With PBE0, we obtain for orthorhombic Mg₃CaAsSe₂Cl (space group Immm) a calculated band gap of 2.5 eV.
Calculations on orthorhombic AlCu₅ (space group Cmmm) with DFT-PBEsol yield a bulk modulus of 157 GPa.
Calculations on c-boron nitride (+2.4% uniaxial strain along [001]) with DFT-r2SCAN yield a density of 3.439 g/cm³, a mean distance to the nearest neighbour of 1.573 Å, a shortest distance from B to its first shell of neighbours of 1.573 Å, a longest distance from B to its first shell of neighbours of 1.573 Å and a mean transverse strain of -0.388 %. When unstrained BN (cubic (β), F-43m) is measured, the density is 3480 kg/m³, or 3.48 g/cm³.
Calculations on orthorhombic ZrIBr₂ (space group Ama2) with r2SCAN+D3(BJ) yield a calculated band gap of 0.0 eV.